Calculated properties

InGaZnO4 quenched into the amorphous state at 270 K ps⁻¹, O atom (bonded to 3 In at 2.04 to 2.08 Å), defect-free, melt-quenched sample 2 / LAK on r²SCAN geometries (remark: such values missed their lab check; a learned potential made the glass) / NQCC C_Q for ¹⁷O 4.12 MHz